Computed values

transition-state theory on optB88-vdW//r²SCAN+rVV10 run on bare copper(111), reaction [C8H17S]* + RuO4 → [C8H17S]ORuO3* at a full inhibitor layer of 1-octanethiol (bound by OctSH → C8H17S* + ½ H2; 6.1 per nm²), in-plane cell area 1.48 nm², pressure of the gas 10 Pa (remark: not checked against measurements; from a constrained structure, not a true saddle; the top may be a constrained point on the way into the layer; with estimated vibrations) finished: log10(r_net / s⁻¹) per site at 150 °C, competing reactions neglected = -20.1, log10(r_net / s⁻¹) per site at 250 °C, competing reactions neglected = -16.2, log10(r_net / s⁻¹) per site at 350 °C, competing reactions neglected = -13.4
transition-state theory on r²SCAN+rVV10 run on (101) face of α-cristobalite (SiO2) bearing 4.9 silicon–hydrogen bonds per square nanometer, reaction Si-H* + Ru(PhEt)(Et-chd) → Si-Ru(PhEt)(Et-chd·H)* (Ru(PhEt)(Et-chd) = (1-ethyl-1,4-cyclohexadiene)(ethylbenzene)ruthenium), in-plane cell area 1.63 nm², pressure of the gas 10 Pa (remark: this method missed its lab check on sticking probabilities; a lower path may exist; the product can fall back, so it assumes a further step that takes 1 s; with estimated vibrations) finished: log10(r_net / s⁻¹) per site at 150 °C, competing reactions neglected = -12.8, log10(r_net / s⁻¹) per site at 250 °C, competing reactions neglected = -10.5, log10(r_net / s⁻¹) per site at 350 °C, competing reactions neglected = -9.8, log10(r_net / s⁻¹) per site at 450 °C, competing reactions neglected = -10.2
transition-state theory on HSE06-D3(BJ)//r²SCAN+rVV10 run on aminated m-HfO2(001) with 3.8 bridging NH2/nm² and 3.8 bridging OH/nm², reaction O-H* + HfCl4 → O-HfCl3* + HCl at a full inhibitor layer of butanethiol (bound by BuSH + NH2* → C4H9S* + NH3; 3.8 per nm²), less one molecule per cell,, in-plane cell area 1.06 nm², pressure of the gas 10 Pa (remark: not checked against measurements; no saddle was found; the products lie above the transition state; the slab has a lower form; with estimated vibrations) finished: log10(r_net / s⁻¹) per site at 150 °C, competing reactions neglected = -6.3, log10(r_net / s⁻¹) per site at 250 °C, competing reactions neglected = -1.9, log10(r_net / s⁻¹) per site at 350 °C, competing reactions neglected = 1.1
transition-state theory on optB88-vdW//r²SCAN+rVV10 run on bare ruthenium(0001), reaction C8H17S* + H2 → OctSH + H* at a full inhibitor layer of 1-octanethiol (bound by OctSH → C8H17S* + ½ H2; 5.7 per nm²), in-plane cell area 1.57 nm², pressure of the gas 10 Pa (remark: r2SCAN+rVV10 missed its lab check on layers' densities and losses; a lower path may exist; the loss may only thin the layer) finished: log10(r_net / s⁻¹) per site at 150 °C, competing reactions neglected = -27.8, log10(r_net / s⁻¹) per site at 250 °C, competing reactions neglected = -20.6, log10(r_net / s⁻¹) per site at 350 °C, competing reactions neglected = -15.8, log10(r_net / s⁻¹) per site at 450 °C, competing reactions neglected = -12.3
transition-state theory on r²SCAN+rVV10 run on bare tungsten(110), reaction HfCpCl3 → C5H4Cl3Hf* + H* (by C-H scission; HfCpCl3 = trichloro(cyclopentadienyl)hafnium) at a full inhibitor layer of butanethiol (bound by BuSH → C4H9S* + ½ H2; 6.1 per nm²), in-plane cell area 1.48 nm², pressure of the gas 10 Pa (remark: not checked against measurements; from a constrained structure, not a true saddle; the final products' energy is unknown; the inhibitors move aside, over an unknown barrier; with estimated vibrations) finished: log10(r_net / s⁻¹) per site at 150 °C, competing reactions neglected = -57.2, log10(r_net / s⁻¹) per site at 250 °C, competing reactions neglected = -46.6, log10(r_net / s⁻¹) per site at 350 °C, competing reactions neglected = -39.4
transition-state theory on optB88-vdW//r²SCAN+rVV10 run on bare TiN(100), reaction MoCl5 → MoCl4* + Cl* at a full inhibitor layer of iodoethane (bound by EtI → C2H5* + I*; 1.7 per nm²), less one molecule per cell,, 1.78 nm² cell, gas at 10 Pa (remark: not checked against measurements; an unconfirmed saddle; its electronic state is in doubt; the inhibitors move aside, over an unknown barrier; the product can fall back, so it assumes a further step that takes 1 s; with estimated vibrations) finished: log10(r_net / s⁻¹) per site at 250 °C, competing reactions neglected = 2.1, log10(r_net / s⁻¹) per site at 400 °C, competing reactions neglected = 1.8, log10(r_net / s⁻¹) per site at 550 °C, competing reactions neglected = 1.5